First-principles data

When orthorhombic NaVF3 in Pnma is calculated with r2SCAN+U, the largest altermagnetic splitting is 0.01 eV, the mean altermagnetic splitting is 0.001 eV and the lead of the best altermagnetic order over the best other is 0.2 meV per magnetic atom. When rhombohedral AgMnCl3 in R32 is calculated with r2SCAN+rVV10, the largest altermagnetic splitting is 0.13 eV and the lead of the best altermagnetic order over the best other is 3.0 meV per magnetic atom.